Simulation summary

Crystal, Space group, Case, Method, Remark, Result
K2PtAs2, No. 63, "(100) surface, 6.3 Å slab", HISS, -, E_vac − E_CBM 1.09 eV
GaTeSiAs, No. 156, "2D sheet, 4-layer stack", rev-vdW-DF2, doubtful, E_vac − E_VBM 5.13 eV
Ti4AgCu3Al4, Amm2, "neutral Cu vacancy (site 2 of 2), 36-atom cell, from the pure elements", r2SCAN+D3(BJ), -, E_form 1.73 eV
GdRhSi, Pnma, "(110) surface, 3.7 Å film", optPBE-vdW, -, work function 3.57 eV
HfNi2B2, No. 139, -, DFT-r2SCAN, -, N(E) within ~0.4 eV of EF 0.510 states/eV per atom
Tl2HfCl4I2, C2/m, -, DFT-r2SCAN, -, K0 14 GPa
Fe2SN3, No. 6, -, DFT-PBEsol, doubtful: the cell and its end members may not have kept one structure, alloy formation enthalpy from the Pnnm parent compounds FeN2 and FeS2 190.9 meV/atom
TaRuPd2, No. 123, "hafnium substituting for tantalum, 1-in-8 replacement", MACE-MPA-0 (machine-learned potential), -, substitution energy E_sub -0.92 eV
SnGe2N4, No. 227, "neutral vacancy on the nitrogen sublattice, vs. pure elements, 28 atoms/cell", DFT-HSE06, doubtful: it includes the strain energy of another functional's geometry, E_form 2.19 eV
Mn2Cr6Co, Immm, -, MEAM (force field), doubtful: it relaxed to a cell whose proportions differ from the given one's by over 8%, K0 170 GPa
RbMn4CrS8, No. 8, -, DFT-PBEsol, -, N(E) within ~0.4 eV of EF 0.571 states/eV per atom; spin polarization around the Fermi energy -36.73 %; maximum local spin moment 2.582 μ_B; alloy formation enthalpy from the C2/m parent compounds RbCr5S8 and RbMn5S8 4.313 meV/atom
Li2TlAsS4, No. 121, "mercury substituting for lithium, 1-in-8 replacement", BLYP, -, calculated width of the largest electronic gap close to EF 1.217 eV; calculated HOMO-LUMO gap 0.000 eV
Co2AuCuSn4, No. 164, "(11-20) surface, 10.1 Å slab", r2SCAN+SOC, -, N(E) within ~0.2 eV of EF 0.661 states/eV per atom
RuCo2PtAl4, No. 166, "(11-20) surface, 8.3 Å slab", DFT-r2SCAN, doubtful, N(E) within ~0.2 eV of EF 0.510 states/eV per atom
InGa6As7, Cm, "Bi substituting for As (site 5 of 7), 1 in 21", optB86b-vdW, doubtful: it includes the strain energy of another functional's geometry, substitution energy E_sub 0.98 eV
LaWO4, No. 15, -, DFT-r2SCAN, -, calculated E_gap 0.00 eV